DFT results

* BaWCu₂ in R3̄m: DFT (r2SCAN) net spin moment 0.00 μB per atom
* Cu₄VO₄ in C2/c: r2SCAN+U net spin moment 0.00 μB per atom
* Mg3PN in R-3c: DFT (r2SCAN) net spin moment 0.00 μB per atom
* Nb₃P₄ in C2: r2SCAN+rVV10 net spin moment 0.00 μB per atom
* ScTi₂Mn in Pmmn: DFT (r2SCAN) net spin moment 0.05 μB per atom
* Ti2NiGe2 in Pm: DFT (r2SCAN) (remark: the magnetic order is undecided) net spin moment 0.01 μB per atom
* Mg₂ZrO₃ in P4̄m2: DFT (r2SCAN) net spin moment 0.00 μB per atom
* GaSiSb in P4̄2m: r2SCAN+rVV10 net spin moment 0.00 μB per atom
* La₃Co₂C₃ in Cm: DFT (r2SCAN) net spin moment 0.00 μB per atom
* Ba₂In₂SnN₄ in P4/mmm: DFT (r2SCAN) (remark: the magnetic order is undecided) net spin moment 0.12 μB per atom
* Mn₂GaPo in P4/nmm: DFT (r2SCAN) net spin moment 0.00 μB per atom
* MnSi in P2₁/c: DFT (r2SCAN) (remark: the magnetic order is undecided) net spin moment 0.96 μB per atom [observed: MnSi (P213): saturation moment per atom = 0.2 μB (below Curie temperature)]
* La₂Mg₂Te₅ in P4₂/nmc: r2SCAN+rVV10 net spin moment 0.00 μB per atom
* MnFeIn₂O₆ in Pmmn: r2SCAN+U net spin moment 0.00 μB per atom
* BaRh₂Ge₂As₄ in I4/mcm: DFT (r2SCAN) net spin moment 0.00 μB per atom
* MgZn2Be2Te5 in P2221: r2SCAN+rVV10 net spin moment 0.00 μB per atom
* Cu2TiSeO6 in P6322: r2SCAN+rVV10 net spin moment 0.00 μB per atom
* VPdGe2 in P21/m: DFT (r2SCAN) net spin moment 0.00 μB per atom
* NiSe₄ in P1: r2SCAN+rVV10 (remark: the magnetic order is undecided) net spin moment 0.03 μB per atom
* NbMn₂Co₃B₃ in Pmma: DFT (r2SCAN) net spin moment 1.01 μB per atom
* SiSeBr₂ in Pna2₁: DFT (r2SCAN) net spin moment 0.00 μB per atom
* Zr₃O in R3̄m: DFT (r2SCAN) net spin moment 0.00 μB per atom
* NiSb₂Te₅ in C2/m: r2SCAN+rVV10 net spin moment 0.00 μB per atom
* AuTaSbS₅ in Pm: r2SCAN+rVV10 net spin moment 0.00 μB per atom
* Hf8N7 in P-3m1: DFT (r2SCAN) net spin moment 0.00 μB per atom
* C2H4As4O4 in P21/m: HSE06+D3 net spin moment 0.00 μB per atom
* ZnSnN2 in Pmc21: DFT (r2SCAN) net spin moment 0.00 μB per atom
* CuAuS in Cmcm: DFT (r2SCAN) net spin moment 0.00 μB per atom
* Cu₃Fe₈AlO₁₆ in P4̄m2: r2SCAN+U (remark: the magnetic order is undecided) net spin moment 0.36 μB per atom
* ZrRu₂O₅ in P2₁/c: DFT (r2SCAN) net spin moment 0.00 μB per atom
* Pd₃Sc₂S₆ in P6₃/mmc: rev-vdW-DF2 net spin moment 0.00 μB per atom
* LiHgPb₂ in P3̄m1: DFT (r2SCAN) net spin moment 0.00 μB per atom